| Crystal | Space group | Theory | Remark | Formation energy referenced to the C2/m phases of MoNbAs3 and MoTaAs3 [meV/atom] |
|---|---|---|---|---|
| Mo2TaNbAs6 | Cm | DFT-HSE06 | doubtful: it includes the strain energy of another functional's geometry | -0.073 |